{"compound": "clean Cu(111)", "system": "reaction Ru(PhEt)(Et-chd) → Ru(Et-chd)* + PhEt* (Ru(PhEt)(Et-chd) = (1-ethyl-1,4-cyclohexadiene)(ethylbenzene)ruthenium) at a full inhibitor layer of aniline (bound by aniline → C6H6N* + ½ H2; 5.4 per nm²), at a gas pressure of 10 Pa, in a 1.48 nm² simulation cell", "method": "transition-state theory on r2SCAN+rVV10", "remark": "not checked against measurements; a by-product's leaving isn't counted; a higher saddle may lie on the way; a surface atom is drawn up, over an unknown barrier; from a constrained structure, not a true saddle; the product can fall back, so it assumes a further step that takes 1 s; with estimated vibrations", "log10(r_net / s⁻¹) per site at 150 °C, competing reactions neglected": -33.9, "log10(r_net / s⁻¹) per site at 250 °C, competing reactions neglected": -29.8, "log10(r_net / s⁻¹) per site at 350 °C, competing reactions neglected": -27.0}
{"compound": "clean Ru(0001)", "system": "reaction Ru(EtCp)2 → C14H17Ru* + H* (by C-H scission; Ru(EtCp)2 = bis(ethylcyclopentadienyl)ruthenium) at a full inhibitor layer of p-toluidine (bound by toluidine → C7H8N* + ½ H2; 1.9 per nm²), less one molecule per cell,, at a gas pressure of 10 Pa, in a 1.57 nm² simulation cell", "method": "transition-state theory on rev-vdW-DF2//r2SCAN+rVV10", "remark": "not checked against measurements; a higher saddle may lie on the way; assumes that the H is carried off; with estimated vibrations", "log10(r_net / s⁻¹) per site at 150 °C, competing reactions neglected": 0.2, "log10(r_net / s⁻¹) per site at 250 °C, competing reactions neglected": 2.6, "log10(r_net / s⁻¹) per site at 350 °C, competing reactions neglected": 3.9}
{"compound": "TiN(111) covered by a complete O layer continuing the N sublattice, with H on one third of the O atoms", "system": "reaction O-H* + Hf(MeCp)2Me2 → O-Hf(MeCp)Me2* + MeCpH (Hf(MeCp)2Me2 = dimethylbis(methylcyclopentadienyl)hafnium), at a gas pressure of 10 Pa, in a 1.62 nm² simulation cell", "method": "transition-state theory on r2SCAN+rVV10", "remark": "this method missed its lab check on sticking probabilities; a higher saddle may lie on the way; an unconfirmed saddle; with estimated vibrations", "log10(r_net / s⁻¹) per site at 150 °C, competing reactions neglected": -8.9, "log10(r_net / s⁻¹) per site at 250 °C, competing reactions neglected": -7.5, "log10(r_net / s⁻¹) per site at 350 °C, competing reactions neglected": -6.5, "log10(r_net / s⁻¹) per site at 450 °C, competing reactions neglected": -5.8}
{"compound": "amorphous HfO2 with 6.7 OH/nm²", "system": "reaction Si3H8 → SiH(SiH3)2* + H*, at a gas pressure of 10 Pa, in a 1.19 nm² simulation cell", "method": "transition-state theory on ωB97M-V//r2SCAN+rVV10", "remark": "r2SCAN+rVV10 missed its lab check on sticking probabilities; one patch of a glass that a learned potential made; the product can fall back, so it assumes a further step that takes 1 s; with estimated vibrations", "log10(r_net / s⁻¹) per site at 150 °C, competing reactions neglected": -17.9, "log10(r_net / s⁻¹) per site at 250 °C, competing reactions neglected": -17.4, "log10(r_net / s⁻¹) per site at 350 °C, competing reactions neglected": -17.0, "log10(r_net / s⁻¹) per site at 450 °C, competing reactions neglected": -16.7}
{"compound": "clean W(110)", "system": "reaction HfI4 → HfI3* + I* at a full inhibitor layer of aniline (bound by aniline → C6H6N* + ½ H2; 2.7 per nm²), at a gas pressure of 10 Pa, in a 1.48 nm² simulation cell", "method": "transition-state theory on optB88-vdW//r2SCAN+rVV10", "remark": "not checked against measurements; a higher saddle may lie on the way; the product can fall back, so it assumes a further step that takes 1 s; with estimated vibrations", "log10(r_net / s⁻¹) per site at 150 °C, competing reactions neglected": 0.9, "log10(r_net / s⁻¹) per site at 250 °C, competing reactions neglected": -2.0, "log10(r_net / s⁻¹) per site at 350 °C, competing reactions neglected": -4.0}
{"compound": "amorphous SiO2 with 4.1 OH/nm²", "system": "reaction O-H* + Ru(EtCp)2 → O-Ru(EtCp)* + EtCpH (Ru(EtCp)2 = bis(ethylcyclopentadienyl)ruthenium) at a full inhibitor layer of acetylacetone (enol) (bound by Hacac → C5H7O2* + H*; 0.7 per nm²), at a gas pressure of 10 Pa, in a 1.45 nm² simulation cell", "method": "transition-state theory on rev-vdW-DF2//r2SCAN+rVV10", "remark": "not checked against measurements; one patch of a glass that a learned potential made; the slab has a lower form; with estimated vibrations", "log10(r_net / s⁻¹) per site at 250 °C, competing reactions neglected": -13.7, "log10(r_net / s⁻¹) per site at 350 °C, competing reactions neglected": -11.7}